Calculated properties

Q: What does PBEsol give for PbZr3Sr4O12 (Im-3m, No. 229) (remark: without LO-TO splitting)?
A: The ω_max(Γ) is 809 1/cm.

Task: estimate the r2SCAN result for HfV3P2 (I4mm) (-0.75% biaxial strain in the (110) plane) (remark: without LO-TO splitting).
Answer: ω_max(Γ) 435 1/cm